Calculated properties

Within r2SCAN molecular dynamics, one impact of a neutral 25 eV Ar atom on hydroxylated monoclinic HfO2(-111), with 2.3 terminal OH, 2.3 bridging OH and 2.3 H2O per nm² (incident along the surface normal, on a trajectory passing 1.16 Å from the H atom 0.2 Å above the top and 1.18 Å from the O atom 0.3 Å below the top, substrate at 0 K) (remark: the total energy wasn't well conserved; one trajectory, not a mean) is found to have a highest single-atom oxygen recoil energy in the target of 6.09 eV, a highest single-atom hafnium recoil energy in the target of 1.92 eV and a highest single-atom hydrogen recoil energy in the target of 0.72 eV.